Calculations on HgRh₂Nb (space group Fmmm, #69) with PBEsol yield a D(E) averaged from about 0.4 eV below to about 0.4 eV above E_F of 0.454 states/eV per atom and a highest phonon frequency at q = 0 for the cell used in the calculation of 215.9 1/cm.
With optB86b-vdW, we obtain for CoPd3 (space group Pm-3m) a D(E) averaged from about 0.4 eV below to about 0.4 eV above E_F of 1.475 states/eV per atom, a spin polarisation in the vicinity of the Fermi level of -60.21 % and a maximum atom-resolved spin moment of 2.038 Bohr magnetons. Experiment gives CoPd3 (phase not stated) an ordered moment of 1.92 μB (for Co, neutron diffraction).
Calculations on SnAl₃Pd₂ (space group Pn-3m, #224) with vdW-DF-cx yield a D(E) averaged from about 0.4 eV below to about 0.4 eV above E_F of 0.347 states/eV per atom.
With LDA (VWN), we obtain for ZnMn₃C (space group Pm-3m, #221) a D(E) averaged from about 0.4 eV below to about 0.4 eV above E_F of 0.843 states/eV per atom, a spin polarisation in the vicinity of the Fermi level of -34.86 % and a maximum atom-resolved spin moment of 2.313 Bohr magnetons. Experiment gives ZnMn3C (Pm-3m) an ordered moment of 1.6 μB (cubic, for Mn, ferromagnetic cubic phase, between 233 K and 380 K).
With PBEsol, we obtain for Cd₃ZnAs₈ (space group P-3m1, #164) a D(E) averaged from about 0.4 eV below to about 0.4 eV above E_F of 0.380 states/eV per atom, an isotropic shear modulus μ (Hill approximation) of 21.15 GPa, a Hill Young's modulus E_H of 56.31 GPa, a C11 of 98.08 GPa, a C12 of 32.93 GPa and a C13 of 40.35 GPa.
Calculations on PdMnFe₆B₄ (space group Amm2, #38) with LDA yield a D(E) averaged from about 0.4 eV below to about 0.4 eV above E_F of 0.937 states/eV per atom, a spin polarisation in the vicinity of the Fermi level of -11.35 % and a maximum atom-resolved spin moment of 1.974 Bohr magnetons.
With r²SCAN, we obtain for Ba2CoO3 (space group Immm) a D(E) averaged from about 0.4 eV below to about 0.4 eV above E_F of 0.300 states/eV per atom, a spin polarisation in the vicinity of the Fermi level of -63.94 %, a highest phonon frequency at q = 0 for the cell used in the calculation of 497.4 1/cm and a maximum atom-resolved spin moment of 1.385 Bohr magnetons.
Calculations on VNbTa (space group Imma, #74) with LDA yield a D(E) averaged from about 0.4 eV below to about 0.4 eV above E_F of 1.036 states/eV per atom and a mixing enthalpy with respect to Fd-3m TaV₂ and Fd-3m TaNb₂ of 27.67 meV per atom.
Calculations on NbCuZn2 (space group Cmmm) with r²SCAN yield a D(E) averaged from about 0.4 eV below to about 0.4 eV above E_F of 0.388 states/eV per atom.
With r²SCAN, we obtain for molybdenum diboride (space group P6₃/mmc, #194) a D(E) averaged from about 0.4 eV below to about 0.4 eV above E_F of 0.256 states/eV per atom.
With r²SCAN, we obtain for Al₄Ga₃InCa₂Ba₂ (space group I4mm, #107) a D(E) averaged from about 0.4 eV below to about 0.4 eV above E_F of 0.309 states/eV per atom, an isotropic shear modulus μ (Hill approximation) of 23.39 GPa, a Hill Young's modulus E_H of 57.11 GPa, a C11 of 82.56 GPa, a C12 of 9.13 GPa and a C13 of 24.03 GPa.
With HSE06, we obtain for Nb₂TiN₃ (space group P6₃/mmc, #194) a D(E) averaged from about 0.4 eV below to about 0.4 eV above E_F of 0.268 states/eV per atom.
Calculations on Ti₂HfSc₆Mg₃ (space group Cmmm, #65) with r²SCAN yield a D(E) averaged from about 0.4 eV below to about 0.4 eV above E_F of 1.008 states/eV per atom, a highest phonon frequency at q = 0 for the cell used in the calculation of 254.8 1/cm and a mixing enthalpy with respect to P4/mmm MgSc₂Hf and P4/mmm MgSc₂Ti of 5.766 meV per atom.
With PBEsol, we obtain for SnCuBaGe₂ (space group I4mm, #107) a D(E) averaged from about 0.4 eV below to about 0.4 eV above E_F of 0.294 states/eV per atom, a highest phonon frequency at q = 0 for the cell used in the calculation of 182.0 1/cm and a mixing enthalpy with respect to I4mm BaCuSn₃ and I4mm BaCuGe₃ of 22.81 meV per atom.
Calculations on In₃Rh₅PdGd₃ (space group Imm2, #44) with PBEsol yield a D(E) averaged from about 0.4 eV below to about 0.4 eV above E_F of 0.556 states/eV per atom, a spin polarisation in the vicinity of the Fermi level of 1.76 %, a highest phonon frequency at q = 0 for the cell used in the calculation of 172.9 1/cm and a maximum atom-resolved spin moment of 6.978 Bohr magnetons.
With PBEsol, we obtain for SnSc₃C (space group Pm-3m, #221) a D(E) averaged from about 0.4 eV below to about 0.4 eV above E_F of 0.455 states/eV per atom, an isotropic shear modulus μ (Hill approximation) of 87.40 GPa, a Hill Young's modulus E_H of 207.0 GPa, a C11 of 241.9 GPa, a C12 of 42.97 GPa and a C44 of 80.17 GPa.
With LDA, we obtain for ZrTi7C2N2 (space group Imm2) a D(E) averaged from about 0.4 eV below to about 0.4 eV above E_F of 0.640 states/eV per atom.
With HSEsol, we obtain for Zn₄Zr₄CdMg₃ (space group I4mm, #107) a D(E) averaged from about 0.4 eV below to about 0.4 eV above E_F of 0.443 states/eV per atom and a mixing enthalpy with respect to P4/nmm MgZrZn and P4/nmm CdZrZn of -15.38 meV per atom.
Calculations on Zn₂TiSi (space group C2/m, #12) with HSE06 yield a D(E) averaged from about 0.4 eV below to about 0.4 eV above E_F of 0.249 states/eV per atom.
Calculations on AlRuNb₆C₄ (space group P-6m2, #187) with HSE06 yield a D(E) averaged from about 0.4 eV below to about 0.4 eV above E_F of 0.363 states/eV per atom.
Calculations on Cd₃MgBa₂Ge₄ (space group C222, #21) with r²SCAN yield a D(E) averaged from about 0.4 eV below to about 0.4 eV above E_F of 0.280 states/eV per atom, an isotropic shear modulus μ (Hill approximation) of 31.45 GPa, a Hill Young's modulus E_H of 78.34 GPa, a highest phonon frequency at q = 0 for the cell used in the calculation of 240.0 1/cm, a mixing enthalpy with respect to I4/mmm BaMg₂Ge₂ and I4/mmm BaCd₂Ge₂ of -5.062 meV per atom and a VRH Poisson's ratio of 0.245.
With rMS-RPBEl, we obtain for Re₂Se₃Te (space group P-6m2, #187) a D(E) averaged from about 0.4 eV below to about 0.4 eV above E_F of 0.829 states/eV per atom.
Calculations on Pt₄Cu (space group I4/m, #87) with HSE06 yield a D(E) averaged from about 0.4 eV below to about 0.4 eV above E_F of 0.647 states/eV per atom.
Calculations on AlGa₃Sb₂PN (space group Pm, #6) with BLYP yield a D(E) averaged from about 0.4 eV below to about 0.4 eV above E_F of 0.110 states/eV per atom.
Calculations on iron carbodiimide (space group P-6m2, #187) with PBEsol yield a D(E) averaged from about 0.4 eV below to about 0.4 eV above E_F of 0.484 states/eV per atom and a maximum atom-resolved spin moment of 3.213 Bohr magnetons.
Calculations on Nb4Ni4SiGe3 (space group I4mm) (+0.75% uniaxial strain along [110]) with HSE06 yield a D(E) averaged from about 0.4 eV below to about 0.4 eV above E_F of 0.566 states/eV per atom, an E_strain of 0.419 meV per atom and a tension-positive uniaxial stress of 1.248 GPa.
With vdW-DF-cx, we obtain for copper germanide (space group P4/mmm, #123) (lattice fixed to that of Pd₃Ge) a D(E) averaged from about 0.4 eV below to about 0.4 eV above E_F of 0.351 states/eV per atom.
Calculations on Co₄LuSrGe₄ (space group Cmmm, #65) with HSEsol yield a D(E) averaged from about 0.4 eV below to about 0.4 eV above E_F of 0.261 states/eV per atom, an isotropic shear modulus μ (Hill approximation) of 88.51 GPa, a Hill Young's modulus E_H of 216.7 GPa, a highest phonon frequency at q = 0 for the cell used in the calculation of 322.2 1/cm, a mixing enthalpy with respect to I4/mmm LuCo₂Ge₂ and I4/mmm SrCo₂Ge₂ of 26.97 meV per atom and a VRH Poisson's ratio of 0.224.
With PBEsol, we obtain for SrPt4O8 (space group R-3m) (on the lattice of SrNi4O8) a D(E) averaged from about 0.4 eV below to about 0.4 eV above E_F of 0.565 states/eV per atom.
With TPSS, we obtain for RuMoVTiN₂ (space group C2, #5) a D(E) averaged from about 0.4 eV below to about 0.4 eV above E_F of 0.632 states/eV per atom.
Calculations on ScNbGe (space group P4/nmm) with r2SCAN+rVV10 yield a D(E) averaged from about 0.4 eV below to about 0.4 eV above E_F of 0.717 states/eV per atom.
With MS-PBEl, we obtain for NbY₆O₁₂ (space group R-3, #148) a D(E) averaged from about 0.4 eV below to about 0.4 eV above E_F of 0.601 states/eV per atom.